Compound, Symmetry, Case, Method, Remark, Result, observed
SnPBr, P3m1, -, r²SCAN, doubtful: it includes the strain energy of another functional's geometry, E_f -0.24 eV/atom, -
TiCu3O4, P2/m, at 3 GPa, LAK, -, magnetic moment per atom 0.12 Bohr magnetons per atom, -
Al4Ni15Ti, P4/mmm, under biaxial strain of +0.75% in the (110) plane, GGA-PBEsol, -, strain along the (110) plane normal -0.526 %, -
ZnCdO2, P3m1, under biaxial strain of +4.5% in the (0001) plane, r²SCAN, -, E_strained − E_unstrained 21.44 meV/atom; ⟨σ∥⟩ (tension positive) 5.035 GPa, -
Ga4CdMgO8, F-43m, -, GGA-PBEsol, -, "lowest Γ-point phonon frequency excluding acoustic modes (imaginary reported as negative) 129.5 cm-1; mean high-frequency relative permittivity 4.093; n_avg (long-wavelength limit, mean over directions) 2.023; linear birefringence (e-ray index minus o-ray index) 0.000", -
SnGeSe2, R-3m, "ε_biax = +3% in the (11-20) plane, all other strains zero", GGA-PBE, -, E_strained − E_unstrained 16.31 meV/atom; ⟨σ∥⟩ (tension positive) 3.358 GPa, -
Hf3N2O3, Cmcm, +0.75% uniaxial deformation along [001], rev-vdW-DF2, -, hole effective mass (harmonic mean over directions) 0.994 m_e, -
RuV2TiO6, R3, under biaxial strain of +1% in the (0001) plane, GGA-PBEsol, -, average volume per atom 10.0 A^3/atom, -
Hf3Sn3N8, Imm2, -, HSE06@PBE, -, computed minimum direct energy gap 2.248 eV, -
ZrN, P6_3/mmc, under biaxial strain of +1.5% in the (0001) plane, r²SCAN, -, average DOS within approximately ±0.2 eV of the Fermi level 0.244 states/eV per atom, -
Ru8CuAl7, I4/mmm, +0.5% biaxial strain in the (001) plane, r²SCAN, -, strain along the (001) plane normal -0.475 %, -
Ge4SSe3, Pm, under biaxial strain of -0.8% in the (001) plane, rev-vdW-DF2, -, average volume per atom 22.7 A^3/atom, -
AlTi3Ni4, Im-3m, -, EAM (force field), -, Voigt–Reuss–Hill shear modulus 33.06 GPa; E_VRH 90.68 GPa; second-order elastic constant C11 125.9 GPa; second-order elastic constant C12 113.3 GPa; second-order elastic constant C44 82.46 GPa; Poisson's ratio (Hill) 0.371, -
Pb4SSe2Te, C2/m, +2% uniaxial deformation along [010], GGA-PBEsol, -, lattice constant a 14.26 angstrom; lattice parameter b 4.426 angstrom; lattice constant c 7.463 angstrom; mass density 8.190 g/cm³; average nearest-neighbour interatomic distance 3.038 angstrom; shortest center-to-vertex distance in the Se coordination polyhedron 3.059 angstrom, -
Pb3Si4Ge7, Cm, -, GGA-PBE, -, average volume per atom 26.3 A^3/atom, -
HfS2, -, sheet, GGA-PBE, -, computed energy gap 1.32 eV, -
Ni4SiGe3, Pm, -1% uniaxial deformation along [010], GGA-PBEsol, -, "average DOS within approximately ±0.2 eV of the Fermi level 0.301 states/eV per atom; uniaxial stress (+ tensile, − compressive) -0.486 GPa", -
Hf2CaSrO6, P4mm, -, GGA-PBE, doubtful: it includes the strain energy of another functional's geometry, E_f -3.23 eV/atom, -
AgLiSe, F-43m, at the lattice parameters of LiAgS, GGA-PBEsol, -, Voigt–Reuss–Hill shear modulus 16.79 GPa; E_VRH 47.52 GPa; second-order elastic constant C11 112.2 GPa; second-order elastic constant C12 83.99 GPa; second-order elastic constant C44 18.87 GPa, -
CuBiTe2, R3m, -, LDA, -, average volume per atom 31.2 A^3/atom, -
4H-Ge, -, -, GGA-PBE, without LO-TO splitting, highest-frequency Γ mode without LO–TO splitting 279 cm-1, "Ge (diamond, Fd-3m): highest zone-centre phonon = 300.7 cm⁻¹ (single crystal, 298 K, Raman scattering)"
rock salt TiN, Fm-3m, -0.75% uniaxial deformation along [110], LDA, -, lowest Γ-point phonon frequency excluding acoustic modes (imaginary reported as negative) 551.0 cm-1, -
W2O3Se3, Cmm2, -, PET-OMat-S+D3(BJ) (machine-learned potential), -, average volume per atom 26.6 A^3/atom, -
Zn5SSe2Te2, Imm2, -0.8% uniaxial strain along [100], r²SCAN, -, conduction-band effective mass 0.14 m_e, -